First-principles data

Crystal; Symmetry; Case; Functional; Remark; Result
Nb2N3; No. 62; -; r2SCAN; -; average volume per atom 10.0 Å³/atom
trigonal Te; -; interstitial C atom; r²SCAN+rVV10, against HSE06's band edges; -; "donor transition level below the conduction band minimum 0.49 eV; defect acceptor level above the valence band edge 0.28 eV; deepest defect transition level, from the nearer of the VBM and CBM 0.28 eV"
SrPtCd; Pnma; -; r²SCAN+rVV10; -; net magnetic moment μ 0.00 μ_B/atom
CaB2C6; No. 42; -; r2SCAN; -; theoretical electronic band gap 0.88 eV
DyNiRh; No. 74; -; r2SCAN; -; "mass density 11.13 g/cm^3; energy relative to competing phases 17 meV/atom; electronic DOS g(EF) 0.92 per eV per atom"
ScMo2Al4; No. 139; -; r2SCAN; -; average volume per atom 16.5 Å³/atom
Mn2FeGa3(0 1 0) slab; No. 64; -; r2SCAN; -; work function Φ 4.59 eV
BaAg2SnS4; No. 23; -; an optimally tuned hybrid (PBE-based, with a spin-orbit correction); -; min. direct gap minus Eg (optimally tuned hybrid DFT) 0.57 eV
B2 TiRu(2 1 0) slab; -; -; r2SCAN; -; work function Φ 3.93 eV
MgTe; No. 216; -; r²SCAN+rVV10; no self-trapped carrier was found; energy gain upon hole self-trapping 0.00 eV
Pb2Cu4CdZnS8; No. 111; -; r2SCAN; -; ΔEf -0.45 eV/atom
Y4RuIn; F-43m; -; r2SCAN; -; ΔEf -0.43 eV/atom
Zr2RuGa3; No. 194; -; r²SCAN+rVV10; -; ΔEf -0.67 eV/atom
GeAs4Te7; No. 164; -; r²SCAN+rVV10; -; net magnetic moment μ 0.00 μ_B/atom
SrBiVO5(0 1 -1) slab; No. 2; -; r²SCAN+rVV10; -; surface formation energy 0.72 J/m^2
Cd2Sn2SbAs3; C2; V on Sn's site; the study of a defect (r²SCAN+rVV10, against HSE06's band edges); -; "defect formation enthalpy at mid-gap EF under the growth conditions most favourable to the defect 1.59 eV; formation energy of the defect on its preferred site (Fermi level at midgap, most favourable chemical potentials) 1.59 eV"
Zr3WN6; No. 206; -; HSE06; -; theoretical Eg (direct) 1.87 eV
Sc2MoO6; No. 150; -; r²SCAN+U; -; net magnetic moment μ 0.00 μ_B/atom
LaPt2Ge2; No. 14; -; r2SCAN; -; average volume per atom 19.5 Å³/atom
Rb2CaWO2(PO4)2; C2; -; r2SCAN; -; "mass density 4.04 g/cm^3; energy relative to competing phases 5 meV/atom; E_coh 5.55 eV/atom"
Sr24Hf6O35S(1 2 0) slab; No. 1; -; r2SCAN; -; surface formation energy 0.81 J/m^2
CoO2; No. 87; -; r2SCAN; -; "site magnetic moment (max.) 0.65 Bohr magnetons; volume magnetization μ0M 0.00 T; E(lowest non-FM order) − E(FM) -3 meV per magnetic atom"
Ni11Ge2Se4; No. 99; -; r²SCAN+rVV10; the magnetic order is undecided; net magnetic moment μ 0.00 μ_B/atom
Sr2Nb5O9; P4/mmm; (001) surface; BEEF-vdW, on RPBE's structures; -; BEEF-vdW-computed energy of adsorption for CO -1.76 eV
In4Sb2S9(2 0 1) slab; No. 11; -; r²SCAN+rVV10; -; surface formation energy 0.37 J/m^2
LaPd3Se4; No. 223; -; r²SCAN+rVV10; -; net magnetic moment μ 0.00 μ_B/atom
Ag2Al2TeS3; No. 5; -; r²SCAN+rVV10; -; average volume per atom 23.0 Å³/atom
CaZrGe2O7; No. 5; compare: mixture; LDA against the same mixture relaxed again; -; LDA energy relative to the mixture of competing phases 56 meV/atom
Pt6Cu2Al; No. 136; -; r2SCAN; -; average volume per atom 14.2 Å³/atom
Pd3Ge(3 0 1) slab; No. 140; -; RPBE; -; surface formation energy 1.07 J/m^2
NiBe(2 1 0) slab; No. 221; nonmagnetic calculation; r2SCAN; -; surface formation energy 2.75 J/m^2
Ca3V2O8; No. 2; nonmagnetic calculation; r2SCAN; -; average volume per atom 12.6 Å³/atom